Calculated properties

| compound | space group | system | theory | D(E) averaged from about 0.4 eV below to about 0.4 eV above EF [states/eV per atom] |
|---|---|---|---|---|
| ZrAl2Si | I4/mmm, No. 139 | - | DFT (PBEsol) | 0.367 |
| TiPd4Au3 | I4/mmm, No. 139 | neutral H_i defect, 32-atom simulation cell | optPBE-vdW | 0.513 |
| CsSnSb | C2/m, No. 12 | neutral V_Cs defect, 36-atom simulation cell | DFT (PBEsol) | 0.224 |
| Sc4Rh2CoPd | C2/m, No. 12 | - | DFT (PBEsol) | 0.577 |